DFT results

As₂Se₃ in C2/m, #12, Cd at the As position, Wyckoff letter i, multiplicity 4, first shell of 6 Se, mean neighbour distance 2.68 Å, atoms exchanged with the pure elements / rev-vdW-DF2 with HSE06 band edges (remark: not checked against measurements) / formation energy (EF = Eg/2): -0.44 eV / favored charge state for the Fermi level at the gap center: -1 e
an O vacancy with 2 N in place of 2 O beside it near the interface of amorphous Al2O3 on β-Ga2O3(-201), 1.1 Å into the β-Ga2O3 from interface 1 / TASK (remark: one site in one model; involves a charge at which two N have bonded as N2 or its anion; the defect moves or rebonds away from this site; includes a wider rearrangement of the stack; the same calculation in HSE06 missed its lab check) / defect transition energy (+6/+4) measured upward from the top of the β-Ga₂O₃ valence band: 1.08 eV
cubic Sc2O3 in Ia-3, interstitial Pt / DD-RSH-CAM (remark: a lower state may be missing; spin-orbit coupling matters here, and is left out; less sure for a partly filled d or f shell; the host's gap may be too wide; this method missed its lab check) / ε(+4/+2) − Ev: 2.60 eV / Ec − ε(+4/+2): 4.68 eV / ε(+2/0) − Ev: 3.58 eV / Ec − ε(+2/0): 3.70 eV
β-N₄Si₃ in P6₃/m, #176, Ti at the Si position next to B at the Si position, ground-state structure at each charge state q / HSE06 (remark: the supercell may bias an open shell's anisotropy; not checked against measurements) / formation energy relative to the unstrained crystal at -1.5% hydrostatic volume strain, defect charge 0: -13 meV / formation energy relative to the unstrained crystal at +1.5% hydrostatic volume strain, defect charge 0: 5 meV / E_form(ε_biax = -2%) − E_form(ε_biax = 0), (001) plane, q = 0: -7 meV / E_form(ε_biax = +2%) − E_form(ε_biax = 0), (001) plane, q = 0: -125 meV / E_form(ε = -1%) − E_form(ε = 0), uniaxial σ ∥ [100], q = 0, lowest-energy orientation: -28 meV / E_form(ε = +1%) − E_form(ε = 0), uniaxial σ ∥ [100], q = 0, lowest-energy orientation: -66 meV
amorphous multicomponent oxide with In, Ga and Zn cations in a mole ratio of 2:1:3, O atom (bonded to 1 In and 3 Zn; 2.00 Å from the defect) at interstitial H (charge +1; as a hydroxyl; nearest metals In at 2.5 Å, Zn at 2.6 Å, In at 2.6 Å, Zn at 2.7 Å and Zn at 2.8 Å) / r2SCAN (remark: not checked against measurements; a learned potential made the glass; without the cell's charged background, about 0.2 eV higher per unit of positive charge; with the core hole its sign may differ) / initial-state O 1s binding energy relative to the average for oxygen in the defect-free film: -0.17 eV / initial-state contribution to the O 1s binding energy shift, referenced to the same atom with no defect present: 0.12 eV
alpha-quartz O₂Si in P3₂21, #154, K interstitial defect next to B at the Si position, charge 0, atom: O with 1 B at 1.50 Å, 1 Si at 1.60 Å and 1 K at 2.47 Å, 1.5 Å from the defect / PBEsol ΔSCF on r2SCAN geometries (remark: such values missed their lab check) / O 1s binding energy shift with respect to the pristine bulk: -1.00 eV
a shorted capacitor of tetragonal (P4mm) KNbO3 (001) between Au(001) electrodes, 16 cation planes thick, ending in NbO2 below and KO above, fcc Au strained to fit the film, abrupt single-domain model, polarized toward the top interface / HSE06 band edges on the r2SCAN+rVV10 line-up (remark: this method missed its lab check; sensitive to the k-mesh; a band edge is near the Fermi level in r2SCAN+rVV10, so carriers may spill into the film) / electron Schottky barrier height with polarization pointing away from the interface: 0.38 eV / electron Schottky barrier height with polarization pointing toward the interface: 1.54 eV / hole barrier Φh at the interface with negative bound polarization charge: 2.54 eV / Schottky barrier for holes ΦBp (P toward the contact): 1.38 eV
A-type La₂O₃, Cu at the La position, charge +1, spin 1/2, about C1 symmetry, nucleus: Cu with 4 O at 1.84 to 1.88 Å and 2 La at 3.21 Å, part of the defect, 3.65 Å from the atom with the most spin / DD-PBE0 on HSE06 geometries (remark: transition-metal guests' couplings missed their lab check; a lower, rearranged state exists) / A_iso(⁶³Cu): -0.90 MHz / anisotropic part (A∥ − A_iso)/2 of the ⁶³Cu hyperfine interaction: 0.92 MHz